1. Ho-doped antipolar orthorhombic Pbca Hf0.5Zr0.5O2 with 12.5% Ho on the cation sites and 3.12% charge-compensating O vacancies on the O sites, fully relaxed Hf14Zr14Ho4O62 supercell, one special quasi-random structure: r2SCAN+rVV10 CN_eff(Ho) 6.7, average bond distance of Ho to its bonded neighbors 2.285 Å, CN_eff(Hf) 6.6, average bond distance of Hf to its bonded neighbors 2.125 Å, CN_eff(Zr) 6.6, average bond distance of Zr to its bonded neighbors 2.142 Å